* reactant complex of the gas-phase protolysis Ir(MeCp)(cod) + HCOOH → Ir(HCOO)(cod) + MeCpH, singlet; MeCpH: 1-methylcyclopentadiene, cod: 1,5-cyclooctadiene: PBE0-D3(BJ)//ωB97X-D3(BJ) (remark: not checked against measurements) enthalpy at 298 K relative to the separated reactants -36.8 kJ/mol
* encounter complex of NbBr5 and SiH2 preceding the gas-phase insertion that yields Nb(SiH2Br)Br4, 2S+1 = 1: ωB97M-V//ωB97X-D3(BJ) (remark: not checked against measurements) enthalpy at 298 K relative to the separated reactants -120.3 kJ/mol
* entrance complex for the RuOF3 + SiCl3F abstraction channel of the gas-phase RuOF4 + SiCl3 reaction, in the doublet electronic state: PW6B95-D3(BJ)//ωB97X-D3(BJ) (remark: not checked against measurements) enthalpy at 298 K relative to the separated reactants -15.6 kJ/mol
* reactant complex of the gas-phase ligand exchange IrCp(CO)2 + AlCl3 → IrCl(CO)2 + AlCpCl2, 2S+1 = 1: r²SCAN-D4//ωB97X-D3(BJ) (remark: not checked against measurements) enthalpy at 298 K relative to the separated reactants -119.1 kJ/mol
* product-side complex along the gas-phase abstraction path from MoO2Cl2 + CH3 to MoO2Cl + CH3Cl, in the doublet electronic state: PW6B95-D3(BJ)//ωB97X-D3(BJ) (remark: not checked against measurements) enthalpy at 298 K relative to the separated reactants -5.0 kJ/mol
* entrance-channel complex of the gas-phase MoOCl3 + H2O → Mo(OH)2Cl3 addition, in the doublet electronic state: PBE0-D3(BJ)//ωB97X-D3(BJ) (remark: not checked against measurements) enthalpy at 298 K relative to the separated reactants -84.7 kJ/mol
* product adduct of the vapor-phase abstraction step MoO2Cl2 + H → MoO2Cl + HCl, in the doublet electronic state: PW6B95-D3(BJ)//ωB97X-D3(BJ) (remark: not checked against measurements) enthalpy at 298 K relative to the separated reactants -63.3 kJ/mol
* reactant complex of the gas-phase ligand exchange Ru(C2H5)Cp(CO)2 + Al(CH3)2Cl → RuCpCl(CO)2 + Al(C2H5)(CH3)2, 2S+1 = 1: ωB97M-V//ωB97X-D3(BJ) (remark: not checked against measurements) enthalpy at 298 K relative to the separated reactants -43.0 kJ/mol